crystal & case & theory & remark & result \\
\hline
amorphous In-Zn oxide (In:Zn = 1:5) & Zn atom (bonded to 4 O; 2.09 Å from the defect) at an O vacancy (charge +2; the missing O was bonded to 4 Zn; nearest metals Zn at 2.1 Å, Zn at 2.4 Å, Zn at 2.5 Å, Zn at 3.1 Å and Zn at 3.2 Å) & HSE06 on r2SCAN geometries & such values missed their lab check; a learned potential made the glass; includes a lasting rearrangement of the glass & ⁶⁷Zn quadrupolar coupling constant C_Q 39.2 MHz \\
amorphous gallium zinc oxide with an atomic Ga:Zn ratio of 1:5 & Zn atom (bonded to 4 O at 1.93 to 2.09 Å), defect-free, quenched sample 7 & DFT (r2SCAN) & such values missed their lab check; a learned potential made the glass & ⁶⁷Zn quadrupolar coupling constant C_Q -18.1 MHz; EFG asymmetry parameter η 0.69 \\
amorphous In-Ga-Zn-O (In:Ga:Zn = 2:1:3) & Zn atom (bonded to 4 O; 3.46 Å from the defect) at an O vacancy holding one H (charge +1; as H on metal; the missing O was bonded to 1 In, 1 Ga and 2 Zn; nearest metals Zn at 1.8 Å, Zn at 1.9 Å, In at 2.2 Å, Ga at 2.3 Å and Zn at 3.4 Å) & HSE06 on r2SCAN geometries & such values missed their lab check; a learned potential made the glass & ⁶⁷Zn quadrupolar coupling constant C_Q 23.9 MHz \\